Mo7Si5 (P1) was studied in the learned potential PET-MAD, at its own relaxed structure and not DFT's, where its formation energy from a machine learning potential at its own optimized geometries equals -0.264 eV per atom and its ΔE_MLIP vs. competing phases (all phases MLIP-relaxed) equals 146 meV atom⁻¹.